Computed values

Task: estimate the r2SCAN result for Au4 N3 Ti4 (P4/mmm).
Answer: ρ_calc 11.06 g cm⁻³, formation energy ΔE_cp relative to the most competing phases 159 meV atom⁻¹, atomization energy per atom 5.29 eV per atom and DOS at E_F 0.40 per eV per atom

Q: What does r2SCAN give for Hg3 Pb1 (Cmcm)?
A: The ρ_calc is 11.46 g cm⁻³, the atomization energy per atom is 1.04 eV per atom and the DOS at E_F is 0.282 per eV per atom.

Task: estimate the r2SCAN result for cuprite (Cu2O).
Answer: ρ_calc 6.21 g cm⁻³, formation energy ΔE_cp relative to the most competing phases 27 meV atom⁻¹ and atomization energy per atom 4.03 eV per atom
In the lab, it shows a density of 6.1 g/cm³ (cuprite, specific gravity) and a cohesive energy of 3.7721 eV per atom (0 K).

Q: What does r2SCAN give for Al8 La1 Th3 (P6/mmm)?
A: The ρ_calc is 6.08 g cm⁻³, the formation energy ΔE_cp relative to the most competing phases is 7 meV atom⁻¹, the atomization energy per atom is 4.71 eV per atom and the DOS at E_F is 0.37 per eV per atom.

Task: estimate the r2SCAN result for B4 Pd7 (C2/c).
Answer: ρ_calc 9.60 g cm⁻³, formation energy ΔE_cp relative to the most competing phases 44 meV atom⁻¹, atomization energy per atom 5.07 eV per atom and DOS at E_F 0.19 per eV per atom

Task: estimate the r2SCAN result for Al1 Br6 La1 (P-1).
Answer: ρ_calc 3.42 g cm⁻³ and atomization energy per atom 3.72 eV per atom

Task: estimate the r2SCAN result for O2 Y3 (P6_3/mmc).
Answer: ρ_calc 4.51 g cm⁻³, atomization energy per atom 6.11 eV per atom and DOS at E_F 0.272 per eV per atom

Task: estimate the r2SCAN result for Ba1 Hf2 La1 N4 (P4/nmm).
Answer: ρ_calc 8.33 g cm⁻³, atomization energy per atom 6.34 eV per atom and DOS at E_F 0.156 per eV per atom

Q: What does r2SCAN give for Tl4Ru4O13 (F-43m)?
A: The ρ_calc is 8.86 g cm⁻³, the formation energy ΔE_cp relative to the most competing phases is 3 meV atom⁻¹, the atomization energy per atom is 4.41 eV per atom and the DOS at E_F is 0.37 per eV per atom.

Task: estimate the r2SCAN result for B1 K1 O2 Zr2 (P-3m1).
Answer: ρ_calc 5.03 g cm⁻³, formation energy ΔE_cp relative to the most competing phases 138 meV atom⁻¹, atomization energy per atom 6.05 eV per atom and DOS at E_F 0.16 per eV per atom

Q: What does r2SCAN+U give for O8 P2 V3 (P2_1/c)?
A: The ρ_calc is 3.78 g cm⁻³ and the formation energy ΔE_cp relative to the most competing phases is 22 meV atom⁻¹.

Task: estimate the r2SCAN result for ScPtAs (F-43m).
Answer: ρ_calc 9.08 g cm⁻³, formation energy ΔE_cp relative to the most competing phases 12 meV atom⁻¹, atomization energy per atom 5.44 eV per atom and DOS at E_F 0.00 per eV per atom

Task: estimate the r2SCAN result for ordered Ni4Ga0.5Al0.5 (Amm2).
Answer: ρ_calc 8.62 g cm⁻³, formation energy ΔE_cp relative to the most competing phases 11 meV atom⁻¹, atomization energy per atom 4.64 eV per atom and DOS at E_F 0.63 per eV per atom

Q: What does rev-vdW-DF2 give for alpha-GeTe (R3m)?
A: The ρ_calc is 6.03 g cm⁻³ and the formation energy ΔE_cp relative to the most competing phases is -52 meV atom⁻¹.
When it is measured, the density is 6.14 g/cm³.

Task: estimate the r2SCAN result for Al1 F1 O4 W1 (C2/c).
Answer: ρ_calc 4.99 g cm⁻³, formation energy ΔE_cp relative to the most competing phases 31 meV atom⁻¹ and atomization energy per atom 6.22 eV per atom

Task: estimate the r2SCAN result for Bi8Cu7S15 (Pm).
Answer: ρ_calc 6.17 g cm⁻³, formation energy ΔE_cp relative to the most competing phases 51 meV atom⁻¹, atomization energy per atom 3.30 eV per atom and DOS at E_F 0.15 per eV per atom

Q: What does r2SCAN give for O5 Ta2 (Cmc2_1) (spin-unpolarized)?
A: The ρ_calc is 8.79 g cm⁻³ and the atomization energy per atom is 7.34 eV per atom.
When O5 Ta2 (rhombic) is measured, the cohesive energy is 7.1745 eV per atom (0 K). When O5 Ta2 (α, orthorhombic (low)) is measured, the density is 8.3 g/cm³.

Q: What does r2SCAN give for ordered WSe0.25S1.75 (P6_3mc)?
A: The ρ_calc is 7.39 g cm⁻³, the formation energy ΔE_cp relative to the most competing phases is 1 meV atom⁻¹ and the atomization energy per atom is 5.45 eV per atom.

Task: estimate the r2SCAN result for Ac1 Li6 Sb3 (R-3m).
Answer: ρ_calc 4.82 g cm⁻³, formation energy ΔE_cp relative to the most competing phases 5 meV atom⁻¹ and atomization energy per atom 2.97 eV per atom

Q: What does r2SCAN+rVV10 give for Ge6 Hf4 Sb1 Te1 (Amm2)?
A: The ρ_calc is 10.11 g cm⁻³, the formation energy ΔE_cp relative to the most competing phases is 7 meV atom⁻¹, the atomization energy per atom is 5.29 eV per atom and the DOS at E_F is 0.24 per eV per atom.

Q: What does r2SCAN+rVV10 give for As1 Ge2 Te3 (Immm)?
A: The ρ_calc is 6.52 g cm⁻³, the formation energy ΔE_cp relative to the most competing phases is 109 meV atom⁻¹, the atomization energy per atom is 3.06 eV per atom and the DOS at E_F is 0.46 per eV per atom.

Q: What does r2SCAN+rVV10 give for Na2PdC2 (P-3m1)?
A: The ρ_calc is 3.33 g cm⁻³, the formation energy ΔE_cp relative to the most competing phases is 43 meV atom⁻¹ and the atomization energy per atom is 4.42 eV per atom.

Q: What does r2SCAN give for O9 Rh2 Te3 (Pnma)?
A: The ρ_calc is 6.13 g cm⁻³, the formation energy ΔE_cp relative to the most competing phases is 52 meV atom⁻¹ and the atomization energy per atom is 4.04 eV per atom.

Task: estimate the r2SCAN result for Ru4SeS7 (R-3).
Answer: ρ_calc 6.42 g cm⁻³, formation energy ΔE_cp relative to the most competing phases 19 meV atom⁻¹ and atomization energy per atom 4.68 eV per atom

Task: estimate the r2SCAN result for Al2 Cu1 N4 P1 (I-4).
Answer: ρ_calc 4.29 g cm⁻³, formation energy ΔE_cp relative to the most competing phases 63 meV atom⁻¹ and atomization energy per atom 5.15 eV per atom

Q: What does r2SCAN give for UBC (P212121)?
A: The ρ_calc is 11.28 g cm⁻³, the formation energy ΔE_cp relative to the most competing phases is 192 meV atom⁻¹, the atomization energy per atom is 6.75 eV per atom and the DOS at E_F is 0.50 per eV per atom.

Q: What does r2SCAN give for B16 W1 Zr7 (P6/mmm)?
A: The ρ_calc is 6.86 g cm⁻³, the formation energy ΔE_cp relative to the most competing phases is 31 meV atom⁻¹, the atomization energy per atom is 7.06 eV per atom and the DOS at E_F is 0.18 per eV per atom.

Q: What does r2SCAN+rVV10 give for inverse spinel MgIn2S4 (Imma)?
A: The ρ_calc is 4.12 g cm⁻³, the formation energy ΔE_cp relative to the most competing phases is -7 meV atom⁻¹ and the atomization energy per atom is 3.83 eV per atom.
In the lab, MgIn2S4 (spinel, Fd-3m) shows a density of 4.132 g/cm³ (X-ray density).

Task: estimate the r2SCAN result for Li1 Mg1 Nb6 O11 Sc1 (P2_1/m).
Answer: ρ_calc 5.59 g cm⁻³ and atomization energy per atom 6.58 eV per atom

Task: estimate the r2SCAN+rVV10 result for Ag2 Cd1 S1 Se3 Si1 (Cm).
Answer: ρ_calc 5.33 g cm⁻³, formation energy ΔE_cp relative to the most competing phases 43 meV atom⁻¹ and atomization energy per atom 3.40 eV per atom

Task: estimate the r2SCAN+rVV10 result for CsMgBi (P63/mmc).
Answer: ρ_calc 4.78 g cm⁻³, formation energy ΔE_cp relative to the most competing phases 133 meV atom⁻¹ and atomization energy per atom 2.22 eV per atom

Q: What does r2SCAN give for Y2C2Te (C2/m)?
A: The ρ_calc is 5.48 g cm⁻³, the formation energy ΔE_cp relative to the most competing phases is 19 meV atom⁻¹, the atomization energy per atom is 6.08 eV per atom and the DOS at E_F is 0.35 per eV per atom.